Computed values

formula & system & method & remark & result \\
\hline
methylated silica glass (SiCOH) with three Si atoms for every two methyl groups (simulation cell Si27C18O45H54) & reaction Si-CH3 + HCl → Si-Cl + CH4 of one molecule with one Si-CH3 bond, single site chosen for a low-energy product: bond length 1.85 Å, Si under attack with 3 O and 1 C neighbors, departing C with 3 H and 1 Si neighbors and angles to the bond of 111°, 111° and 111° & PBE0-D3(BJ) on r2SCAN+rVV10 geometries & barely checked against measurements; the glass is a bond-switching model; probably about 0.2 eV too low, to judge by coupled cluster on molecules & TS energy (relative to the isolated molecule and bare glass) 1.84 eV; transition-state energy above the molecule's lowest state beside the bond 2.13 eV \\
OH-terminated amorphous SiO2 (4.1 OH nm⁻²) & reaction O-H* + Ru(EtCp)2 → O-Ru(EtCp)* + EtCpH (Ru(EtCp)2 = bis(ethylcyclopentadienyl)ruthenium) at a full inhibitor layer of hexamethyldisilazane (bound by SiMe3(NHSiMe3) + H* → SiC3H9* + SiC3H11N; 2.8 per nm²), less one molecule per cell,, A = 1.45 nm² per cell & HSE06-D3(BJ)//r2SCAN+rVV10 & not checked against measurements; one patch of a glass that a learned potential made; the slab has a lower form & transition-state level, with the zero of energy at the separated reactants 1.75 eV; activation barrier from the adsorbed state 2.58 eV; adsorbed-product state energy with respect to the isolated reactants 1.01 eV; overall reaction energy, separated reactants to separated products 2.05 eV \\
OH-terminated amorphous HfO2 (6.7 OH nm⁻²) & reaction [CH3S]* + HfCp(NMe2)3 → NMe2* + [CH3S]Hf(C5H5)(NMe2)2 (HfCp(NMe2)3 = (cyclopentadienyl)tris(dimethylamido)hafnium) at a full inhibitor layer of methanethiol (bound by MeSH + OH* → CH3S* + H2O; 3.3 per nm²), A = 1.19 nm² per cell & r2SCAN+rVV10 & not checked against measurements; from a constrained structure, not a true saddle; one patch of a glass that a learned potential made; the true top may be higher & transition-state level, with the zero of energy at the separated reactants -0.43 eV; activation barrier from the adsorbed state 0.59 eV \\
Cu2O(100) with 5.6 bridging OH per nm² (a model of copper's native oxide) & reaction HfCl4 → HfCl3* + Cl* at a full inhibitor layer of ethanol (bound by EtOH + OH* → C2H5O* + H2O; 5.6 per nm²), less one molecule per cell,, 1.43 nm² cell & rev-vdW-DF2//r2SCAN+rVV10 & not checked against measurements; a higher saddle may lie on the way & transition-state level, with the zero of energy at the separated reactants -0.48 eV; activation barrier from the adsorbed state 0.17 eV; change in transition-state energy on inhibition, inhibited minus uninhibited, most favourable site on each surface 0.33 eV \\
hydroxylated m-ZrO2(-111), bridging OH coverage 4.5 nm⁻² & reaction O-H* + HfCl4 → O-HfCl3* + HCl at a full inhibitor layer of ethanol (bound by EtOH + OH* → C2H5O* + H2O; 4.5 per nm²), less one molecule per cell,, A = 1.33 nm² per cell & optB88-vdW//r2SCAN+rVV10 & not checked against measurements; from a constrained structure, not a true saddle; the true top may be higher & transition-state level, with the zero of energy at the separated reactants -2.01 eV; activation barrier from the adsorbed state 0.61 eV; change in transition-state energy on inhibition, inhibited minus uninhibited, most favourable site on each surface 0.10 eV \\
clean TiN(100) surface & reaction MoCp2H2 → MoH2(C5H5)* + C5H5* (MoCp2H2 = bis(cyclopentadienyl)dihydridomolybdenum) at a full inhibitor layer of aniline (bound by aniline → C6H6N* + ½ H2; 4.5 per nm²), A = 1.78 nm² per cell & rev-vdW-DF2//r2SCAN+rVV10 & not checked against measurements; from a constrained structure, not a true saddle; the inhibitors move aside, over an unknown barrier & transition-state level, with the zero of energy at the separated reactants 4.21 eV; change in transition-state energy on inhibition, inhibited minus uninhibited, most favourable site on each surface 5.89 eV \\
bare W(110) surface & reaction Hf(NMe2)4 → C8H23HfN4* + H* (by C-H scission; Hf(NMe2)4 = tetrakis(dimethylamido)hafnium) at a full inhibitor layer of benzenethiol (bound by PhSH → C6H5* + S* + ½ H2; 2.0 per nm²), less one molecule per cell,, A = 1.48 nm² per cell & r2SCAN+rVV10 & not checked against measurements & transition-state level, with the zero of energy at the separated reactants -1.23 eV; activation barrier from the adsorbed state 0.49 eV; change in transition-state energy on inhibition, inhibited minus uninhibited, most favourable site on each surface 2.39 eV; adsorbed-product state energy with respect to the isolated reactants -2.33 eV \\
bare Ru(0001) surface & reaction Hf(NMe2)4 → Hf(NMe2)3* + NMe2* (Hf(NMe2)4 = tetrakis(dimethylamido)hafnium) at a full inhibitor layer of 1,2,4-triazole (bound by triazole → C2H3N3*; 3.8 per nm²), less one molecule per cell,, A = 1.57 nm² per cell & rev-vdW-DF2//r2SCAN+rVV10 & not checked against measurements; the inhibitors move aside, over an unknown barrier; the top may be a constrained point on the way into the layer & transition-state level, with the zero of energy at the separated reactants -0.54 eV; change in transition-state energy on inhibition, inhibited minus uninhibited, most favourable site on each surface 2.02 eV \\
bare Mo(110) surface & reaction Mo(CO)6 → Mo(CO)5* + CO* at a full inhibitor layer of pivalic acid (bound by tBuCOOH → C5H9O* + O* + ½ H2; 2.6 per nm²), A = 1.54 nm² per cell & optB88-vdW//r2SCAN+rVV10 & not checked against measurements & transition-state level, with the zero of energy at the separated reactants 2.21 eV; activation barrier from the adsorbed state 2.75 eV; change in transition-state energy on inhibition, inhibited minus uninhibited, most favourable site on each surface 6.53 eV; adsorbed-product state energy with respect to the isolated reactants -0.15 eV \\
amorphous-phase Si4O5N2 & reaction Si-O + HF → Si-F + H-O of one molecule with one Si-O bond, lowest of all such bonds tested & r2SCAN+rVV10 & barely checked against measurements; a learned potential made the glass; probably about 0.2 eV too low, to judge by coupled cluster on molecules & TS energy (relative to the isolated molecule and bare glass) 0.10 eV \\
bare C54-TiSi2(001) slab & reaction [C5H7O2]* + Ru(tmm)(CO)3 → [C5H7O2]Ru(tmm)(CO)2* + CO (Ru(tmm)(CO)3 = tricarbonyl(trimethylenemethane)ruthenium) at a full inhibitor layer of acetylacetone (enol) (bound by Hacac → C5H7O2* + H*; 2.6 per nm²), A = 1.57 nm² per cell & r2SCAN+rVV10 & not checked against measurements; a higher saddle may lie on the way; from a constrained structure, not a true saddle; the slab has a lower form & transition-state level, with the zero of energy at the separated reactants 2.17 eV; activation barrier from the adsorbed state 2.66 eV \\
amorphous MgAl2O4 & reaction Mg-O + H2O → Mg-OH + H-O of one molecule with one Mg-O bond, mean over 3 typical bonds & r2SCAN+rVV10 & barely checked against measurements; a learned potential made the glass; probably about 0.2 eV too low, to judge by coupled cluster on molecules; the search is unsure in glasses with a metal; at some sites the attacked bond doesn't fully break & TS energy (relative to the isolated molecule and bare glass) 1.03 eV \\
BPSG oxide with atomic ratios B/Si = 3/14 and P/Si = 2/14 (simulation cell Si28B6P4O75) & reaction P-O + HF → P-F + H-O of one molecule with one P-O bond, one representative bond, r = 1.56 Å, attacked atom P (neighbors O ×4), leaving atom O (neighbors P ×1, Si ×1, bond angle 134°) & PBE0-D3(BJ) on r2SCAN+rVV10 geometries & barely checked against measurements; the glass is a bond-switching model; probably about 0.2 eV too low, to judge by coupled cluster on molecules; the highest of 2 saddles; the H passes by way of another atom; a higher saddle may lie on the way & TS energy (relative to the isolated molecule and bare glass) 1.00 eV; transition-state energy above the molecule's lowest state beside the bond 1.50 eV \\
organosilicate glass (SiCOH) with CH2 as a quarter of its bridges (modelled as Si32C16O48H32) & reaction Si-O + HBr → Si-Br + H-O of one molecule with one Si-O bond, mean over 3 typical bonds & rev-vdW-DF2 on r2SCAN+rVV10 geometries & barely checked against measurements; the glass is a bond-switching model; probably about 0.2 eV too low, to judge by coupled cluster on molecules; at some sites the attacked bond doesn't fully break & TS energy (relative to the isolated molecule and bare glass) 1.52 eV; transition-state energy above the molecule's lowest state beside the bond 1.40 eV \\
OH/NH-covered β-Si3N4(0001), with 6.0 OH nm⁻² and 6.0 NH nm⁻² & reaction Ru(tmm)(CO)3 → Ru(tmm)(CO)2* + CO (Ru(tmm)(CO)3 = tricarbonyl(trimethylenemethane)ruthenium) at a full inhibitor layer of (dimethylamino)trimethylsilane (bound by SiMe3(NMe2) + H* → SiC3H9* + C2H7N; 2.0 per nm²), A = 1.50 nm² per cell & r2SCAN+rVV10 & not checked against measurements; a higher saddle may lie on the way; an unconfirmed saddle; the slab has a lower form & transition-state level, with the zero of energy at the separated reactants 2.49 eV; activation barrier from the adsorbed state 2.93 eV; change in transition-state energy on inhibition, inhibited minus uninhibited, most favourable site on each surface 1.35 eV \\
disordered RuO2 adlayer on Ru(0001) with surface OH coverage of 3.8 per nm² (model of native RuOx on Ru) & reaction Ru(tmm)(CO)3 → Ru(tmm)(CO)2* + CO (Ru(tmm)(CO)3 = tricarbonyl(trimethylenemethane)ruthenium) at a full inhibitor layer of butanethiol (bound by BuSH + OH* → C4H9S* + H2O; 3.8 per nm²), less one molecule per cell,, A = 1.57 nm² per cell & optB88-vdW//r2SCAN+rVV10 & not checked against measurements; a spectator ligand has slipped on or left its metal; an unconfirmed saddle; its electronic state is in doubt; one patch of a glass that a learned potential made; the reference layer relaxed to a lower form & transition-state level, with the zero of energy at the separated reactants 1.88 eV; activation barrier from the adsorbed state 2.61 eV; change in transition-state energy on inhibition, inhibited minus uninhibited, most favourable site on each surface 1.59 eV \\